Crystal & Symmetry & System & Functional & Result \\
\hline
LuHBr & #166 & - & PBE & magnetic moment 0.0 μB per atom \\
gadolinium palladium telluride (GdPdTe) & #216 & - & PBE & volume 25 Å³/atom \\
scandium titanium aluminum silicide (ScTiAl4Si2) & #115 & NSP calculation & PBE & calculated Eg 0.0 eV \\
tin osmium selenide (SnOsSe) & #31 & NSP calculation & r2SCAN & shear elastic modulus 93 GPa; Young's modulus of elasticity 227 GPa \\